DFT results

Crystal  Symmetry  Case  Method  ¹⁷O A-tensor eigenvalue of smallest magnitude [MHz]  Intermediate-magnitude principal value of the ¹⁷O hyperfine tensor [MHz]  Largest-magnitude principal value of the ¹⁷O hyperfine tensor [MHz]  A_iso^core(¹⁷O) [MHz]
α-quartz silicon dioxide  P3221, No. 154  O-Zr pair (O_i–Zr_Si), charge +1, spin 1/2, about C1 symmetry, nucleus: O with 1 O at 1.31 Å and 1 Zr at 2.32 Å, part of the defect and with the most spin  HSE  60.4  63.6  -270  92.4